1. Re7Os (space group P-6m2, No. 187): DFT (PBEsol) bulk modulus 408 GPa
2. PdCu2In (space group P4/mmm, No. 123): DFT (LDA) formation energy -0.20 eV per atom